Computed values

At the harmonic transition-state theory on rev-vdW-DF2 level, the elementary step *HCHO → *CH₂ + *O on the Ni/Si-terminated (010) facet of NiSi in the cell setting with b < a < c (remark: this method missed its lab check on barriers) shows a log10 of the forward rate coefficient in s⁻¹ at 200 °C of -0.5, a log10 of the forward rate coefficient in s⁻¹ at 300 °C of 1.9, a log10 of the forward rate coefficient in s⁻¹ at 400 °C of 3.5, a log10 of the site-normalized backward rate constant in s⁻¹ at unit coverages, 300 °C of -7.1 and a log10 of the reactive sticking probability at 300 °C of 0.0.
According to harmonic transition-state theory on RPBE//rev-vdW-DF2, the reaction SiH2Cl* → SiHCl* + H* on Ru(0001) has a log10 of the forward rate coefficient in s⁻¹ at 200 °C of 8.8, a log10 of the forward rate coefficient in s⁻¹ at 300 °C of 9.5, a log10 of the forward rate coefficient in s⁻¹ at 400 °C of 10.0 and a log10 of the site-normalized backward rate constant in s⁻¹ at unit coverages, 300 °C of 7.9.
At the harmonic transition-state theory on r2SCAN+rVV10//rev-vdW-DF2 level, the reaction Al(EtCp)Cl* → Al(EtCp)* + Cl* on Al/Co-terminated CoAl(110) (remark: the same calculation in rev-vdW-DF2 missed its lab check on barriers; the barrier may be too low, as DFT didn't follow the whole path; the slab's lower magnetic state isn't used) shows a log10 of the forward rate coefficient in s⁻¹ at 200 °C of 2.4, a log10 of the forward rate coefficient in s⁻¹ at 300 °C of 4.1, a log10 of the forward rate coefficient in s⁻¹ at 400 °C of 5.3 and a log10 of the site-normalized backward rate constant in s⁻¹ at unit coverages, 300 °C of 6.4.
At the harmonic transition-state theory on RPBE//rev-vdW-DF2 level, the reaction hfac* → CHC(CF3)O* + CF3CO* on Ir(211) (hfac: hexafluoroacetylacetonate) shows a log10 of the forward rate coefficient in s⁻¹ at 200 °C of 7.1, a log10 of the forward rate coefficient in s⁻¹ at 300 °C of 8.2, a log10 of the forward rate coefficient in s⁻¹ at 400 °C of 9.0 and a log10 of the site-normalized backward rate constant in s⁻¹ at unit coverages, 300 °C of 0.9.
At the harmonic transition-state theory on r2SCAN+rVV10//rev-vdW-DF2 level, Ta(CH₃)₂(NH₃)Cl₂* dissociation into Ta(CH₃)₂Cl₂* + NH₃* on the nitrogen-terminated (101̄1) surface of ε-TaN (remark: the same calculation in rev-vdW-DF2 missed its lab check on barriers; a stray imaginary mode, so a lower structure may lie near) shows a log10 of the forward rate coefficient in s⁻¹ at 200 °C of 4.2, a log10 of the forward rate coefficient in s⁻¹ at 300 °C of 5.8, a log10 of the forward rate coefficient in s⁻¹ at 400 °C of 7.0 and a log10 of the site-normalized backward rate constant in s⁻¹ at unit coverages, 300 °C of -1.6.
At the harmonic transition-state theory on optB88-vdW//rev-vdW-DF2 level, the surface reaction Ni(CO)₄_ads → Ni(CO)₃_ads + CO_ads on NiSi₂(111), Si termination (remark: the same calculation in rev-vdW-DF2 missed its lab check on barriers) shows a log10 of the forward rate coefficient in s⁻¹ at 200 °C of 6.7, a log10 of the forward rate coefficient in s⁻¹ at 300 °C of 7.5, a log10 of the forward rate coefficient in s⁻¹ at 400 °C of 8.1, a log10 of the site-normalized backward rate constant in s⁻¹ at unit coverages, 300 °C of 6.4 and a log10 of the reactive sticking probability at 300 °C of -4.6.
At the harmonic transition-state theory on RPBE//rev-vdW-DF2 level, the reaction cyclo[C(CHCH2)CCHCHCH]* → cyclo[C(CH)CCHCHCH]* + CH2* on Si-terminated IrSi(011) (axes b < a < c) shows a log10 of the forward rate coefficient in s⁻¹ at 200 °C of 1.3, a log10 of the forward rate coefficient in s⁻¹ at 300 °C of 3.5, a log10 of the forward rate coefficient in s⁻¹ at 400 °C of 5.1 and a log10 of the site-normalized backward rate constant in s⁻¹ at unit coverages, 300 °C of 4.3.
At the harmonic transition-state theory on RPBE//rev-vdW-DF2 level, the reaction Cu(hfac)2* → Cu(CF3C(O)CC(CF3)O)(hfac)* + H* on Cu(111) (hfac: hexafluoroacetylacetonate) (remark: the barrier may be too low, as DFT didn't follow the whole path; the reactant is unbound in this method, so this means little) shows a log10 of the forward rate coefficient in s⁻¹ at 200 °C of -2.8, a log10 of the forward rate coefficient in s⁻¹ at 300 °C of -0.1 and a log10 of the forward rate coefficient in s⁻¹ at 400 °C of 1.8.
According to harmonic transition-state theory on rev-vdW-DF2, the elementary step OSiO* + * → SiO* + O* on Rh(111) (remark: this method missed its lab check on barriers) has a log10 of the forward rate coefficient in s⁻¹ at 200 °C of 6.7, a log10 of the forward rate coefficient in s⁻¹ at 300 °C of 7.8, a log10 of the forward rate coefficient in s⁻¹ at 400 °C of 8.6 and a log10 of the site-normalized backward rate constant in s⁻¹ at unit coverages, 300 °C of 6.8.
According to harmonic transition-state theory on rev-vdW-DF2, the reaction MoO(OH)Br₂* + H* → MoOBr₂* + H₂O* on Si-terminated Mo₃Si(110) (remark: this method missed its lab check on barriers) has a log10 of the forward rate coefficient in s⁻¹ per surface site at 200 °C, for unit coverages of the reactants of -2.4, a log10 of the forward rate coefficient in s⁻¹ per surface site at 300 °C, for unit coverages of the reactants of 0.5, a log10 of the forward rate coefficient in s⁻¹ per surface site at 400 °C, for unit coverages of the reactants of 2.5 and a log10 of the site-normalized backward rate constant in s⁻¹ at unit coverages, 300 °C of 2.1.
At the harmonic transition-state theory on RPBE//rev-vdW-DF2 level, CCHC(O)CHCC(ads) → CCCHCO(ads) + CHC(ads) on Mo(110) shows a log10 of the forward rate coefficient in s⁻¹ at 200 °C of 2.2, a log10 of the forward rate coefficient in s⁻¹ at 300 °C of 4.1, a log10 of the forward rate coefficient in s⁻¹ at 400 °C of 5.5 and a log10 of the site-normalized backward rate constant in s⁻¹ at unit coverages, 300 °C of -1.5.
At the harmonic transition-state theory on RPBE//rev-vdW-DF2 level, the reaction Ru(dmbd)(CO)3* → Ru(CH3C(CH)C(CH2)CH3)(CO)3* + H* on Ru/Si-terminated CsCl-type RuSi(110) precovered with 1.2 dmbd per nm² (1.7 nm² cell, dmbd: 2,3-dimethylbutadiene) (remark: may be too fast, as any rise to the separated fragments isn't counted; the reactant is unbound in this method, so this means little) shows a log10 of the forward rate coefficient in s⁻¹ at 200 °C of -4.3, a log10 of the forward rate coefficient in s⁻¹ at 300 °C of -1.3 and a log10 of the forward rate coefficient in s⁻¹ at 400 °C of 0.8.
At the harmonic transition-state theory on r2SCAN+rVV10//rev-vdW-DF2 level, CHC* → C2* + H* on Al/Ir-terminated IrAl(110) (remark: the same calculation in rev-vdW-DF2 missed its lab check on barriers) shows a log10 of the forward rate coefficient in s⁻¹ at 200 °C of 3.0, a log10 of the forward rate coefficient in s⁻¹ at 300 °C of 4.8, a log10 of the forward rate coefficient in s⁻¹ at 400 °C of 6.1 and a log10 of the site-normalized backward rate constant in s⁻¹ at unit coverages, 300 °C of 3.0.
According to harmonic transition-state theory on RPBE//rev-vdW-DF2, the elementary step TiI₃* + * → TiI₂* + I* on C54-TiSi₂(111) with Si termination has a log10 of the forward rate coefficient in s⁻¹ at 200 °C of 10.2, a log10 of the forward rate coefficient in s⁻¹ at 300 °C of 10.5, a log10 of the forward rate coefficient in s⁻¹ at 400 °C of 10.8 and a log10 of the site-normalized backward rate constant in s⁻¹ at unit coverages, 300 °C of 9.3.
According to harmonic transition-state theory on rev-vdW-DF2, the surface step RuF₅* + Al* ⟶ RuF₄* + AlF* on RuAl(100) terminated by Al (remark: this method missed its lab check on barriers; the saddle is only one stage's, and another may be higher; DFT didn't follow the whole path) has a log10 of the forward rate coefficient in s⁻¹ per surface site at 200 °C, for unit coverages of the reactants of 9.3, a log10 of the forward rate coefficient in s⁻¹ per surface site at 300 °C, for unit coverages of the reactants of 9.9, a log10 of the forward rate coefficient in s⁻¹ per surface site at 400 °C, for unit coverages of the reactants of 10.3 and a log10 of the site-normalized backward rate constant in s⁻¹ at unit coverages, 300 °C of -7.0.
According to harmonic transition-state theory on RPBE//rev-vdW-DF2, CH₃NCH₂* → CH₃NCH* + H* on N/Ti-terminated TiN(100) has a log10 of the forward rate coefficient in s⁻¹ at 200 °C of -0.7, a log10 of the forward rate coefficient in s⁻¹ at 300 °C of 1.4, a log10 of the forward rate coefficient in s⁻¹ at 400 °C of 3.0, a log10 of the site-normalized backward rate constant in s⁻¹ at unit coverages, 300 °C of 6.3 and a log10 of the reactive sticking probability at 300 °C of -13.4.
According to harmonic transition-state theory on optB88-vdW//rev-vdW-DF2, the reaction RhCl(PF3)* → Rh(PF3)* + Cl* on Si-terminated MnP-type RhSi(011) (axes b < a < c) (remark: the same calculation in rev-vdW-DF2 missed its lab check on barriers) has a log10 of the forward rate coefficient in s⁻¹ at 200 °C of 9.6, a log10 of the forward rate coefficient in s⁻¹ at 300 °C of 10.2, a log10 of the forward rate coefficient in s⁻¹ at 400 °C of 10.5 and a log10 of the site-normalized backward rate constant in s⁻¹ at unit coverages, 300 °C of 8.5.
According to harmonic transition-state theory on rev-vdW-DF2, the surface reaction Al(CH₃)₃_ads → Al(CH₃)₂_ads + CH₃_ads on Al₃Ti(110), Al termination (remark: this method missed its lab check on barriers; no saddle, as the path falls straight to the products; further bonds break past the saddle) has a log10 of the forward rate coefficient in s⁻¹ at 200 °C of 13.0, a log10 of the forward rate coefficient in s⁻¹ at 300 °C of 13.1, a log10 of the forward rate coefficient in s⁻¹ at 400 °C of 13.1, a log10 of the site-normalized backward rate constant in s⁻¹ at unit coverages, 300 °C of 10.6 and a log10 of the reactive sticking probability at 300 °C of 0.0.
According to harmonic transition-state theory on RPBE//rev-vdW-DF2, CH₂NH* → CHNH* + H* on Al/Ni-terminated NiAl(110) has a log10 of the forward rate coefficient in s⁻¹ at 200 °C of 8.3, a log10 of the forward rate coefficient in s⁻¹ at 300 °C of 9.2, a log10 of the forward rate coefficient in s⁻¹ at 400 °C of 9.8, a log10 of the site-normalized backward rate constant in s⁻¹ at unit coverages, 300 °C of 8.2 and a log10 of the reactive sticking probability at 300 °C of -6.1.
At the harmonic transition-state theory on optB88-vdW//rev-vdW-DF2 level, the reaction Ti(N(CH3)2)2(Cp)* → Ti(N(CH3)2)(Cp)* + N(CH3)2* on Si-terminated TiSi(210) (axes b < c < a) (remark: the same calculation in rev-vdW-DF2 missed its lab check on barriers) shows a log10 of the forward rate coefficient in s⁻¹ at 200 °C of 10.3, a log10 of the forward rate coefficient in s⁻¹ at 300 °C of 10.9, a log10 of the forward rate coefficient in s⁻¹ at 400 °C of 11.3 and a log10 of the site-normalized backward rate constant in s⁻¹ at unit coverages, 300 °C of 9.0.
According to harmonic transition-state theory on r2SCAN+rVV10//rev-vdW-DF2, the surface reaction CH₂N* → HCN* + H* on the Al-terminated γ-TiAl(110) surface (remark: the same calculation in rev-vdW-DF2 missed its lab check on barriers; the slab's lower magnetic state isn't used) has a log10 of the forward rate coefficient in s⁻¹ at 200 °C of 7.3, a log10 of the forward rate coefficient in s⁻¹ at 300 °C of 8.3, a log10 of the forward rate coefficient in s⁻¹ at 400 °C of 9.0 and a log10 of the site-normalized backward rate constant in s⁻¹ at unit coverages, 300 °C of 5.8.
According to harmonic transition-state theory on optB88-vdW//rev-vdW-DF2, the reaction SiClCH3* → CH3* + SiCl* on Co(0001) (remark: the same calculation in rev-vdW-DF2 missed its lab check on barriers) has a log10 of the forward rate coefficient in s⁻¹ at 200 °C of 3.3, a log10 of the forward rate coefficient in s⁻¹ at 300 °C of 4.8, a log10 of the forward rate coefficient in s⁻¹ at 400 °C of 6.0 and a log10 of the site-normalized backward rate constant in s⁻¹ at unit coverages, 300 °C of 6.6.
At the harmonic transition-state theory on optB88-vdW//rev-vdW-DF2 level, Ta–Cl bond cleavage in adsorbed TaCl, leaving Ta* and Cl*, on TaSi₂(101̄2) with Si termination (remark: the same calculation in rev-vdW-DF2 missed its lab check on barriers) shows a log10 of the forward rate coefficient in s⁻¹ at 200 °C of -5.0, a log10 of the forward rate coefficient in s⁻¹ at 300 °C of -2.0, a log10 of the forward rate coefficient in s⁻¹ at 400 °C of 0.1 and a log10 of the site-normalized backward rate constant in s⁻¹ at unit coverages, 300 °C of 10.0.
According to harmonic transition-state theory on RPBE//rev-vdW-DF2, (CH₃)₂NNH₂* decomposition to CH₃N(CH₂)NH₂* + H* over Mo/N-terminated β-Mo₂N(001) has a log10 of the forward rate coefficient in s⁻¹ at 200 °C of 5.4, a log10 of the forward rate coefficient in s⁻¹ at 300 °C of 6.6, a log10 of the forward rate coefficient in s⁻¹ at 400 °C of 7.5, a log10 of the site-normalized backward rate constant in s⁻¹ at unit coverages, 300 °C of 2.8 and a log10 of the reactive sticking probability at 300 °C of -7.5.
According to harmonic transition-state theory on r2SCAN+rVV10//rev-vdW-DF2, the reaction CH3C(CH3)NH* → CH3C(CH3)N* + H* on Co/Si-terminated CoSi(100) (remark: the same calculation in rev-vdW-DF2 missed its lab check on barriers; the slab's lower magnetic state isn't used) has a log10 of the forward rate coefficient in s⁻¹ at 200 °C of 3.2, a log10 of the forward rate coefficient in s⁻¹ at 300 °C of 5.1, a log10 of the forward rate coefficient in s⁻¹ at 400 °C of 6.5, a log10 of the site-normalized backward rate constant in s⁻¹ at unit coverages, 300 °C of 4.2 and a log10 of the reactive sticking probability at 300 °C of 0.0.
At the harmonic transition-state theory on optB88-vdW//rev-vdW-DF2 level, the reaction CHNH2* → CHNH* + H* on Si-terminated tetragonal MoSi2(112) (remark: the same calculation in rev-vdW-DF2 missed its lab check on barriers; the surface itself rearranges) shows a log10 of the forward rate coefficient in s⁻¹ at 200 °C of 3.5, a log10 of the forward rate coefficient in s⁻¹ at 300 °C of 5.0 and a log10 of the forward rate coefficient in s⁻¹ at 400 °C of 6.1.
According to harmonic transition-state theory on RPBE//rev-vdW-DF2, the elementary step CH₂CHCH* → CHCHCH* + H* on the Si-terminated (011) surface of PtSi (axes b < a < c) (remark: the barrier may be too low, as DFT didn't follow the whole path) has a log10 of the forward rate coefficient in s⁻¹ at 200 °C of -3.2, a log10 of the forward rate coefficient in s⁻¹ at 300 °C of -0.4, a log10 of the forward rate coefficient in s⁻¹ at 400 °C of 1.6 and a log10 of the site-normalized backward rate constant in s⁻¹ at unit coverages, 300 °C of 2.6.
According to harmonic transition-state theory on RPBE//rev-vdW-DF2, W(CH₃NCH₂)(ads) → W(ads) + CH₃NCH₂(ads) on W(110) has a log10 of the forward rate coefficient in s⁻¹ at 200 °C of 8.2, a log10 of the forward rate coefficient in s⁻¹ at 300 °C of 9.1, a log10 of the forward rate coefficient in s⁻¹ at 400 °C of 9.8 and a log10 of the site-normalized backward rate constant in s⁻¹ at unit coverages, 300 °C of 5.7.
According to harmonic transition-state theory on RPBE//rev-vdW-DF2, the reaction CHNH* → CH* + NH* on Si-terminated NbSi2(10-12) has a log10 of the forward rate coefficient in s⁻¹ at 200 °C of 6.4, a log10 of the forward rate coefficient in s⁻¹ at 300 °C of 7.7 and a log10 of the forward rate coefficient in s⁻¹ at 400 °C of 8.5.
According to harmonic transition-state theory on optB88-vdW//rev-vdW-DF2, the surface reaction RhCl(PF₃)₂* + AlCl₃* ⟶ Rh(PF₃)₂* + AlCl₄* on the Al/Rh-terminated RhAl(110) slab (remark: the same calculation in rev-vdW-DF2 missed its lab check on barriers; only an estimate, as no saddle converged; further bonds break past the saddle) has a log10 of the forward rate coefficient in s⁻¹ per surface site at 200 °C, for unit coverages of the reactants of 3.7, a log10 of the forward rate coefficient in s⁻¹ per surface site at 300 °C, for unit coverages of the reactants of 5.2, a log10 of the forward rate coefficient in s⁻¹ per surface site at 400 °C, for unit coverages of the reactants of 6.2 and a log10 of the site-normalized backward rate constant in s⁻¹ at unit coverages, 300 °C of 1.0.
According to harmonic transition-state theory on optB88-vdW//rev-vdW-DF2, the reaction CH3C(N)NC(CH2)CH2* → CH2C(CH2)NC(CH2)N* + H* on Ni-terminated δ-Ni2Si(100) (axes b < a < c) (remark: the same calculation in rev-vdW-DF2 missed its lab check on barriers) has a log10 of the forward rate coefficient in s⁻¹ at 200 °C of 1.2, a log10 of the forward rate coefficient in s⁻¹ at 300 °C of 3.1, a log10 of the forward rate coefficient in s⁻¹ at 400 °C of 4.4 and a log10 of the site-normalized backward rate constant in s⁻¹ at unit coverages, 300 °C of 10.6.
According to harmonic transition-state theory on rev-vdW-DF2, CH₃OH* → CH₂OH* + H* on Co/Si-terminated CoSi₂(110) (remark: this method missed its lab check on barriers) has a log10 of the forward rate coefficient in s⁻¹ at 200 °C of 1.2, a log10 of the forward rate coefficient in s⁻¹ at 300 °C of 3.0, a log10 of the forward rate coefficient in s⁻¹ at 400 °C of 4.3, a log10 of the site-normalized backward rate constant in s⁻¹ at unit coverages, 300 °C of 3.7 and a log10 of the reactive sticking probability at 300 °C of -7.8.